formula  symmetry  case  method  remark  result  observed
Ge2Si  C2/m  at 2 GPa  Tersoff (force field)  -  lowest q = 0 optical phonon frequency ν_opt (minus sign if imaginary) 142.4 1/cm  -
C  -  sheet, +4.8% uniaxial strain in its plane, at right angles to a shortest lattice vector  LCBOP (force field)  -  strain energy per atom 54.35 meV per atom; σ_2D (uniaxial, tensile positive) 13.44 N/m  -
Sn8SiC  Imm2  -  LDA  -  formation energy from the elements 0.41 eV/atom  -
Ag2TaNbO6  R3  -  LDA  -  V/N 11.7 Å³/atom  -
Zr2Si3CGe4  R3m  -  GGA-PBE  doubtful  density of states within about 0.2 eV of the Fermi energy 0.531 states/eV per atom  -
CaF2  Fm-3m  -0.75% uniaxial strain along [110]  PBE0@PBE  -  calculated electronic band gap 10.23 eV  unstrained CaF2 (fluorite, Fm-3m): band gap = 12.11 eV (298 K)
La2NBr3  Ibam  under an applied pressure of 3 GPa  r²SCAN  -  hole effective mass (harmonic mean over directions) 0.837 m₀  -
AlN  -  -  AM05  -  hole effective mass (harmonic mean over directions) 0.661 m₀; modulus of rigidity (Hill average) 119.7 GPa; E_Hill 299.8 GPa; single-crystal elastic constant C11 380.6 GPa; single-crystal elastic constant C12 137.3 GPa  shear modulus = 128 GPa (isotropic average), Young's modulus = 350 GPa (hexagonal, ceramic, approximate), C11 = 410 GPa (wurtzite, 300 K), C12 = 145 GPa (wurtzite)
LiCdIn2  F-43m  -  rSCAN  doubtful  density of states within about 0.2 eV of the Fermi energy 0.435 states/eV per atom; average Fermi velocity 10.61 10⁵ m/s  -
GaAl2N3  C222  -  GGA-PBEsol  doubtful  CBM effective mass 0.31 m₀  -
CdS  P6_3mc  -  GGA-PBE  -  hole effective mass (harmonic mean over directions) 0.314 m₀  CdS (wurtzite, zincblende): hole mass = 0.8 m_e (300 K)
C11b NbSi2  -  (001) biaxial strain, ε = +0.5%  GGA-PBE  without LO-TO splitting  highest Γ-point phonon frequency 331 1/cm  -